When SiF4 adsorbed on the amorphous Al2O3 surface carrying 7.2 OH per square nanometre (associative (non-dissociative) adsorption at 0.90 nm⁻²) is calculated with r²SCAN+rVV10 (remark: one small patch, and a learned potential made the glass; the surface is metastable, as it has a lower form; a bond of the surface opens), the closest bonding distance of adsorbate Si to surface O is 1.75 Å, the closest H···F hydrogen-bonding contact, surface O-H as donor is 2.08 Å and the largest adsorption-induced change in Si-F bond length is 0.135 Å.
We ran r²SCAN+rVV10 on SiH2 on hydroxylated α-quartz SiO2(0001) with 9.7 geminal (Q2) silanols per nm² (associative (non-dissociative) adsorption at 0.70 nm⁻²) and found that its closest bonding distance of adsorbate Si to surface O is 1.93 Å and its largest adsorption-induced change in Si-H bond length is -0.018 Å.